Simulation summary

* homogeneous gas reaction in which WCl5 and Zn(C2H5)2 swap ligands to yield W(C2H5)Cl4 and Zn(C2H5)Cl: ωB97X-D3(BJ) length of the newly formed W–C bond in the first product 2.08 Å, Mayer bond order (MBO) of the newly formed W–C bond in the first product 1.05, Hirshfeld partial charge on the W atom of the first product 0.52 e, Zn-Cl distance (new bond, second product) 2.11 Å, Zn–Cl Mayer bond order in the second product (new bond) 1.02, charge on the zinc centre in the second product by Hirshfeld partitioning 0.50 e
* bare Ru(0001), reaction RuO4 → RuO4* (between the inhibitors) at a full inhibitor layer of butylphosphonic acid (bound by BuPO3H2 → PC4H10O3* + ½ H2; 5.7 per nm²), less one molecule per cell,, 1.57 nm² cell, gas at 10 Pa: transition-state theory on optB88-vdW//r²SCAN+rVV10 (remark: not checked against measurements; from a constrained structure, not a true saddle; other bonds change too; the adsorbed precursor is ionized, so this holds only at about one per cell; the reference layer relaxed to a lower form; the top may be a constrained point on the way into the layer; with estimated vibrations) log10 of the rate constant from the adsorbed state in s⁻¹ at 250 °C 10.4
* interstitial F in amorphous In-Ga-Zn oxide (In:Ga:Zn = 1:3:6), at a site where it rests at charge -1 as a fluoride ion, with F bonded to Zn at 1.98 Å, Zn at 1.98 Å, Fermi level at the conduction band minimum, against ½F2: DD-PBE0 (remark: a learned potential made the glass; not checked against measurements; one site in one model) ΔEf (charge -1) -3.75 eV
* amorphous form of InGaZnO4, Zn atom (bonded to 4 O; 3.73 Å from the defect) at interstitial H (charge -1; as a hydroxyl; nearest metals Zn at 2.4 Å, Zn at 2.4 Å, Zn at 2.5 Å, In at 2.7 Å and Ga at 2.8 Å): r2SCAN meta-GGA (remark: such values missed their lab check; a learned potential made the glass; metals trap two of the electrons, and in HSE06 such forms are almost never as stable as charge +1; includes a lasting rearrangement of the glass) QCC C_Q for Zn-67 23.1 MHz, EFG asymmetry parameter η 0.82